Calculated properties

DFT-r2SCAN predicts that TlNdP4O12 (space group P21/c) has a 6s-projected electron count per Tl site in the occupied bands of 1.9, a band center ε_6s − E_VBM of occupied Tl states of -1.81 eV, a 6p-projected electron count per Tl site in the occupied bands of 0.4, a band center ε_6p − E_VBM of occupied Tl states of -2.43 eV, a 5d-projected electron count per Nd site in the occupied bands of 1.1 and a band center ε_5d − E_VBM of occupied Nd states of -3.45 eV.
DFT-r2SCAN gives LaIr4Se8 (space group R-3m, No. 166) a 5d-projected electron count per La site in the occupied bands of 1.9, a 4f-projected electron count per La site in the occupied bands of 0.3, an occupied La 4f band center relative to the Fermi level of -1.65 eV, a 5d-projected electron count per Ir site in the occupied bands of 7.7, an occupied Ir 5d band center relative to the Fermi level of -2.61 eV and a 4p-projected electron count per Se site in the occupied bands of 4.3.
r²SCAN+rVV10 predicts that La2GeAt2 (space group R-3m, No. 166) has a 5d-projected electron count per La site in the occupied bands of 1.9, a band center ε_5d − E_VBM of occupied La states of -1.74 eV, a 4f-projected electron count per La site in the occupied bands of 0.1, a band center ε_4f − E_VBM of occupied La states of -0.92 eV, a 4s-projected electron count per Ge site in the occupied bands of 1.4 and a band center ε_4s − E_VBM of occupied Ge states of -6.81 eV.
DFT-r2SCAN predicts that Hf2Zr3TaN6 (space group C2/m, No. 12) has a 5d-projected electron count per Hf site in the occupied bands of 2.3, an occupied Hf 5d band center relative to the Fermi level of -5.04 eV, a 4d-projected electron count per Zr site in the occupied bands of 2.5, an occupied Zr 4d band center relative to the Fermi level of -4.29 eV, a 5d-projected electron count per Ta site in the occupied bands of 3.3 and an occupied Ta 5d band center relative to the Fermi level of -4.26 eV.
r²SCAN+rVV10 predicts that Cs2La2PaS6 (space group C2/m, No. 12) has a 5p-projected electron count per Cs site in the occupied bands of 6.0, a band center ε_5p − E_VBM of occupied Cs states of -9.71 eV, a 5d-projected electron count per La site in the occupied bands of 1.7, a 4f-projected electron count per La site in the occupied bands of 0.2, a band center ε_4f − E_VBM of occupied La states of -2.82 eV and a 6d-projected electron count per Pa site in the occupied bands of 2.3.
DFT-r2SCAN gives Zn3Al13 (space group Amm2, No. 38) a 3d-projected electron count per Zn site in the occupied bands of 9.9, an occupied Zn 3d band center relative to the Fermi level of -7.93 eV, a 3p-projected electron count per Al site in the occupied bands of 2.2 and an occupied Al 3p band center relative to the Fermi level of -4.54 eV.
r²SCAN+U predicts that pyrochlore Y2Mn2O7 has a 4d-projected electron count per Y site in the occupied bands of 1.1, a band center ε_4d − E_VBM of occupied Y states of -2.88 eV, a 3d-projected electron count per Mn site in the occupied bands of 4.7, a band center ε_3d − E_VBM of occupied Mn states of -3.59 eV, a 2p-projected electron count per O site in the occupied bands of 4.9 and a band center ε_2p − E_VBM of occupied O states of -2.32 eV.
DFT-r2SCAN predicts that LaCu3P2 (space group C2/m, No. 12) has a 5d-projected electron count per La site in the occupied bands of 2.1, a 4f-projected electron count per La site in the occupied bands of 0.2, an occupied La 4f band center relative to the Fermi level of -2.02 eV, a 3d-projected electron count per Cu site in the occupied bands of 9.7, an occupied Cu 3d band center relative to the Fermi level of -3.53 eV and a 3p-projected electron count per P site in the occupied bands of 4.1.
DFT-r2SCAN predicts that LaIr4Ga6 (space group P-6m2) has a 5d-projected electron count per La site in the occupied bands of 2.1, an occupied La 5d band center relative to the Fermi level of -2.84 eV, a 4f-projected electron count per La site in the occupied bands of 0.2, an occupied La 4f band center relative to the Fermi level of -1.70 eV, a 5d-projected electron count per Ir site in the occupied bands of 8.1 and an occupied Ir 5d band center relative to the Fermi level of -2.73 eV.
DFT-r2SCAN predicts that La2Ir3ZnSb4 (space group P-4m2, No. 115) has a 3d-projected electron count per Zn site in the occupied bands of 10, an occupied Zn 3d band center relative to the Fermi level of -7.98 eV, a 5s-projected electron count per Sb site in the occupied bands of 1.5, an occupied Sb 5s band center relative to the Fermi level of -10.37 eV, a 5p-projected electron count per Sb site in the occupied bands of 3.4 and an occupied Sb 5p band center relative to the Fermi level of -4.13 eV.
DFT-r2SCAN predicts that NbRh4Ga5 (space group P4/mmm) has a 4p-projected electron count per Ga site in the occupied bands of 2.0 and an occupied Ga 4p band center relative to the Fermi level of -4.62 eV.
DFT-r2SCAN predicts that YRh5InAs2 (space group P4/mmm) has a 4d-projected electron count per Y site in the occupied bands of 1.9, an occupied Y 4d band center relative to the Fermi level of -3.30 eV, a 4d-projected electron count per Rh site in the occupied bands of 8.3, an occupied Rh 4d band center relative to the Fermi level of -2.54 eV, a 5s-projected electron count per In site in the occupied bands of 1.1 and an occupied In 5s band center relative to the Fermi level of -6.21 eV.
r²SCAN+rVV10 predicts that Lu(OH)2Cl (space group Pnma) has a 5d-projected electron count per Lu site in the occupied bands of 1.2, a band center ε_5d − E_VBM of occupied Lu states of -3.03 eV, a 4f-projected electron count per Lu site in the occupied bands of 14, a band center ε_4f − E_VBM of occupied Lu states of -2.06 eV, a 2p-projected electron count per O site in the occupied bands of 5.0 and a band center ε_2p − E_VBM of occupied O states of -3.06 eV.
DFT-r2SCAN predicts that Pd12CuAl3 (space group P4/mmm, No. 123) has a 4d-projected electron count per Pd site in the occupied bands of 9.3, an occupied Pd 4d band center relative to the Fermi level of -2.83 eV, a 3d-projected electron count per Cu site in the occupied bands of 9.7, an occupied Cu 3d band center relative to the Fermi level of -2.28 eV, a 3p-projected electron count per Al site in the occupied bands of 1.9 and an occupied Al 3p band center relative to the Fermi level of -3.95 eV.
DFT-r2SCAN predicts that NiPd2Sn8 (space group P-1, No. 2) has a 3d-projected electron count per Ni site in the occupied bands of 8.9, an occupied Ni 3d band center relative to the Fermi level of -2.25 eV, a 4d-projected electron count per Pd site in the occupied bands of 9.3, an occupied Pd 4d band center relative to the Fermi level of -3.71 eV, a 5s-projected electron count per Sn site in the occupied bands of 1.6 and an occupied Sn 5s band center relative to the Fermi level of -7.04 eV.
DFT-r2SCAN gives HfZr2Bi (space group I-4, No. 82) a 5d-projected electron count per Hf site in the occupied bands of 3.0, an occupied Hf 5d band center relative to the Fermi level of -1.49 eV, a 4d-projected electron count per Zr site in the occupied bands of 3.1, an occupied Zr 4d band center relative to the Fermi level of -1.45 eV, a 6s-projected electron count per Bi site in the occupied bands of 1.5 and an occupied Bi 6s band center relative to the Fermi level of -11.95 eV.
DFT-r2SCAN gives Y4PdAl12 (space group Im-3m, No. 229) a 4d-projected electron count per Y site in the occupied bands of 2.5, an occupied Y 4d band center relative to the Fermi level of -2.48 eV, a 4d-projected electron count per Pd site in the occupied bands of 9.3, an occupied Pd 4d band center relative to the Fermi level of -4.37 eV, a 3p-projected electron count per Al site in the occupied bands of 2.1 and an occupied Al 3p band center relative to the Fermi level of -3.32 eV.
DFT-r2SCAN predicts that Zr5Si2Sb2 (space group Cmce, No. 64) has a 4d-projected electron count per Zr site in the occupied bands of 3.2, an occupied Zr 4d band center relative to the Fermi level of -2.19 eV, a 3p-projected electron count per Si site in the occupied bands of 3.0, an occupied Si 3p band center relative to the Fermi level of -3.25 eV, a 5s-projected electron count per Sb site in the occupied bands of 1.5 and an occupied Sb 5s band center relative to the Fermi level of -10.08 eV.
r²SCAN+rVV10 gives Fr4HgSb2 (space group R-3m, No. 166) a 5d-projected electron count per Hg site in the occupied bands of 9.9, a band center ε_5d − E_VBM of occupied Hg states of -7.18 eV, a 5s-projected electron count per Sb site in the occupied bands of 1.8, a band center ε_5s − E_VBM of occupied Sb states of -8.04 eV, a 5p-projected electron count per Sb site in the occupied bands of 4.5 and a band center ε_5p − E_VBM of occupied Sb states of -0.80 eV.
DFT-r2SCAN gives La2Ni2Sn (space group C2/c, No. 15) a 5d-projected electron count per La site in the occupied bands of 2.3, an occupied La 5d band center relative to the Fermi level of -2.28 eV, a 4f-projected electron count per La site in the occupied bands of 0.2, an occupied La 4f band center relative to the Fermi level of -1.54 eV, a 3d-projected electron count per Ni site in the occupied bands of 8.9 and an occupied Ni 3d band center relative to the Fermi level of -1.79 eV.
DFT-r2SCAN predicts that ordered Hf0.5Zr1.5Ag (space group P4mm, No. 99) has a 5d-projected electron count per Hf site in the occupied bands of 3.0, an occupied Hf 5d band center relative to the Fermi level of -1.78 eV, a 4d-projected electron count per Zr site in the occupied bands of 3.1, an occupied Zr 4d band center relative to the Fermi level of -1.62 eV, a 4d-projected electron count per Ag site in the occupied bands of 9.7 and an occupied Ag 4d band center relative to the Fermi level of -5.48 eV.
DFT-r2SCAN predicts that La3Ga3Si (space group Imm2, No. 44) has a 5d-projected electron count per La site in the occupied bands of 2.1, an occupied La 5d band center relative to the Fermi level of -1.57 eV, a 4f-projected electron count per La site in the occupied bands of 0.1, an occupied La 4f band center relative to the Fermi level of -1.29 eV, a 4s-projected electron count per Ga site in the occupied bands of 1.1 and an occupied Ga 4s band center relative to the Fermi level of -6.22 eV.
DFT-r2SCAN predicts that Ca2PtCu3Ge4 (space group P-4m2, No. 115) has a 4p-projected electron count per Ge site in the occupied bands of 3.3 and an occupied Ge 4p band center relative to the Fermi level of -3.31 eV.
DFT-r2SCAN predicts that Ta3Mo2Ir (space group P4/mmm, No. 123) has a 5d-projected electron count per Ta site in the occupied bands of 3.8, an occupied Ta 5d band center relative to the Fermi level of -2.71 eV, a 4d-projected electron count per Mo site in the occupied bands of 5.4, an occupied Mo 4d band center relative to the Fermi level of -2.21 eV, a 5d-projected electron count per Ir site in the occupied bands of 7.9 and an occupied Ir 5d band center relative to the Fermi level of -3.82 eV.
DFT-r2SCAN predicts that AgPtSbO6 (space group P-31c) has a 4d-projected electron count per Ag site in the occupied bands of 9.3, an occupied Ag 4d band center relative to the Fermi level of -3.24 eV, a 5d-projected electron count per Pt site in the occupied bands of 7.4, an occupied Pt 5d band center relative to the Fermi level of -4.37 eV, a 5s-projected electron count per Sb site in the occupied bands of 0.7 and an occupied Sb 5s band center relative to the Fermi level of -8.32 eV.
r²SCAN+rVV10 predicts that RbYCu2Sb2 (space group P-3m1, No. 164) has a 4p-projected electron count per Rb site in the occupied bands of 6.0, an occupied Rb 4p band center relative to the Fermi level of -12.34 eV, a 4d-projected electron count per Y site in the occupied bands of 2.1, an occupied Y 4d band center relative to the Fermi level of -2.96 eV, a 3d-projected electron count per Cu site in the occupied bands of 9.8 and an occupied Cu 3d band center relative to the Fermi level of -3.25 eV.
DFT-r2SCAN gives Cd2PdO4 (space group Pbam) a 4d-projected electron count per Cd site in the occupied bands of 9.9, a band center ε_4d − E_VBM of occupied Cd states of -7.19 eV, a 4d-projected electron count per Pd site in the occupied bands of 7.9, a band center ε_4d − E_VBM of occupied Pd states of -3.91 eV, a 2p-projected electron count per O site in the occupied bands of 5.1 and a band center ε_2p − E_VBM of occupied O states of -3.15 eV.
DFT-r2SCAN predicts that Mg3In12Bi (space group P4/mmm, No. 123) has a 5s-projected electron count per In site in the occupied bands of 1.3, an occupied In 5s band center relative to the Fermi level of -4.81 eV, a 5p-projected electron count per In site in the occupied bands of 2.0, an occupied In 5p band center relative to the Fermi level of -3.45 eV, a 6s-projected electron count per Bi site in the occupied bands of 1.8 and an occupied Bi 6s band center relative to the Fermi level of -10.66 eV.
r²SCAN+U predicts that Ca3Fe2Mo2O12 (space group P1, No. 1) has a 3d-projected electron count per Fe site in the occupied bands of 5.6, a band center ε_3d − E_VBM of occupied Fe states of -5.50 eV, a 4d-projected electron count per Mo site in the occupied bands of 3.3, a band center ε_4d − E_VBM of occupied Mo states of -4.37 eV, a 2p-projected electron count per O site in the occupied bands of 5.0 and a band center ε_2p − E_VBM of occupied O states of -2.36 eV.
DFT-r2SCAN predicts that LaRhPdSb2 (space group P4/nmm) has a 4d-projected electron count per Pd site in the occupied bands of 9.3, an occupied Pd 4d band center relative to the Fermi level of -3.11 eV, a 5s-projected electron count per Sb site in the occupied bands of 1.5, an occupied Sb 5s band center relative to the Fermi level of -10.04 eV, a 5p-projected electron count per Sb site in the occupied bands of 3.3 and an occupied Sb 5p band center relative to the Fermi level of -3.60 eV.
DFT-r2SCAN predicts that Mg2Ir5SnSi2 (space group P4/mbm) has a 3p-projected electron count per Si site in the occupied bands of 2.9 and an occupied Si 3p band center relative to the Fermi level of -5.29 eV.
DFT-r2SCAN gives BaAgZnGe2 (space group I-4m2, No. 119) a 5p-projected electron count per Ba site in the occupied bands of 6.0, an occupied Ba 5p band center relative to the Fermi level of -13.45 eV, a 4d-projected electron count per Ag site in the occupied bands of 9.8, an occupied Ag 4d band center relative to the Fermi level of -5.06 eV, a 3d-projected electron count per Zn site in the occupied bands of 10 and an occupied Zn 3d band center relative to the Fermi level of -7.45 eV.